uncovered W(100) substrate, one impact of a neutral 15 eV He atom, incident along the normal, on a line that passes 1.29 Å from W at the top and 1.64 Å from W at the top, slab at 0 K, depths below the host's highest atom, negative above it by r2SCAN molecular dynamics (remark: one trajectory, not a mean) -> projectile kinetic energy E_k at time 17.3 fs 4.53 eV, projectile kinetic energy E_k at time 23.1 fs 3.16 eV, projectile kinetic energy E_k at time 32.9 fs 1.30 eV, projectile kinetic energy E_k at time 42 fs 8.11 eV, projectile kinetic energy E_k at time 51 fs 11.16 eV, projectile kinetic energy E_k at time 59.3 fs 11.52 eV